Compound  Symmetry  Case  Method  Result
ScSrBaSbO6  R3, no. 146  -  HSE06  theoretical energy gap 5.58 eV
AsSe  P21/c, no. 14  uniaxial [010] strain of +2%  rev-vdW-DF2  effective mass of electrons 0.53 m_e
GaTi2Si  P63/mmc, no. 194  -  PET-OMAD-S (machine-learned potential)  elastic tensor component C44 88.76 GPa; Poisson's ratio (Voigt–Reuss–Hill average) 0.402
CrSbO4  Cmmm, no. 65  -  PBEsol  V/N 10.8 Å3/atom
FeMnNb  Imma, no. 74  -  SOGGA  electronic DOS in a window of about ±0.2 eV centered on the Fermi energy 1.302 states/eV per atom
Co4PtMn  Cmmm, no. 65  -  PBEsol+DMFT  long-time d-shell moment in the paramagnet (maximum over sites) 3.605 Bohr magnetons; largest instantaneous d-electron local moment 3.765 Bohr magnetons
WBi2O6  C2/m, no. 12  -1% equibiaxial strain in (100)  PBEsol  effective mass of electrons 2.04 m_e
PSF3  Pmn21, no. 31  under 2 GPa pressure  HSE06+D3  effective mass of electrons 0.58 m_e